We ran DFT (r2SCAN) on AgCdF6Sr (C2) and found that its Ag magnetic moment is 0.59 μ_B.

When MgTiSn(PO4)3 (R3c) is calculated with r2SCAN+U, the Ti magnetic moment is 0.71 μ_B.

When AgCl6Pu (R-3) is calculated with r2SCAN+rVV10, the Ag magnetic moment is -0.11 μ_B, the Pu magnetic moment is 3.33 μ_B and the Cl magnetic moment is -0.07 μ_B.

We ran r2SCAN+rVV10 on Cl6NpTl (P-31c) and found that its Np magnetic moment is 2.17 μ_B and its Cl magnetic moment is -0.06 μ_B.

When Fe3S8 (R-3) is calculated with DFT (r2SCAN), the Fe magnetic moment is 0.55 μ_B.

We ran DFT (r2SCAN) on NiSc5 (C2/m) and found that its Ni magnetic moment is 0.07 μ_B.

When F2O6PdS2 (P-3) is calculated with r2SCAN+rVV10, the Pd magnetic moment is 1.41 μ_B and the O magnetic moment is 0.05 μ_B.

When Co3Ni (Cmmm) is calculated with DFT (r2SCAN), the Ni magnetic moment is 0.75 μ_B.

We ran DFT (r2SCAN) on AuCoGe2La (I-4m2) and found that its Co magnetic moment is 1.74 μ_B and its Au magnetic moment is 0.05 μ_B.

We ran r2SCAN+U on CuF12K4Mg3 (I4/mmm) and found that its Cu magnetic moment is 0.83 μ_B.

When CeF7Ti (P2_1) is calculated with r2SCAN+U, the Ce magnetic moment is 0.93 μ_B.

When O6PtRbTe (P312) is calculated with DFT (r2SCAN), the Pt magnetic moment is 0.30 μ_B.

When HfZrAu4 (P4/mmm) is calculated with DFT (r2SCAN), the Hf magnetic moment is -0.09 μ_B and the Zr magnetic moment is 0.22 μ_B.

When Co5CrP (P4/mmm) is calculated with DFT (r2SCAN), the Cr magnetic moment is -2.25 μ_B and the P magnetic moment is -0.04 μ_B.

When Sc9In2Al (P4/mmm) is calculated with DFT (r2SCAN), the In magnetic moment is -0.07 μ_B and the Al magnetic moment is -0.06 μ_B.

When Fe2TaTe3 (P21/m) is calculated with r2SCAN+rVV10, the Ta magnetic moment is -0.40 μ_B.

When Co2MnSi (P4/mmm) is calculated with DFT (r2SCAN), the Co magnetic moment is 1.09 μ_B, the Mn magnetic moment is 3.09 μ_B and the Si magnetic moment is -0.08 μ_B. In experiments on Co2MnSi (Heusler, Fm-3m), the ordered moment is 0.75 μB (for Co). In experiments on Co2MnSi (L21, Fm-3m), the ordered moment is 3.6 μB (for Mn).

We ran r2SCAN+U on Br8NpPb2Rb (P2/m) and found that its Np magnetic moment is 3.78 μ_B.

We ran r2SCAN+U on CdF6U (Fm-3m) and found that its U magnetic moment is 1.67 μ_B.

When MoRu3V2 (P4/mmm) is calculated with DFT (r2SCAN), the V magnetic moment is 0.32 μ_B.

We ran DFT (r2SCAN) on F6IrNa2 (P4_2/mnm) and found that its Ir magnetic moment is 0.51 μ_B.

We ran DFT (r2SCAN) on HfNi4Sn (F-43m) and found that its Hf magnetic moment is -0.04 μ_B and its Ni magnetic moment is 0.15 μ_B.

When V4CoIr5 (P4/mmm) is calculated with DFT (r2SCAN), the Co magnetic moment is 2.20 μ_B.

When LaFe10Si2 (Immm) is calculated with DFT (r2SCAN), the La magnetic moment is -0.28 μ_B and the Si magnetic moment is -0.11 μ_B.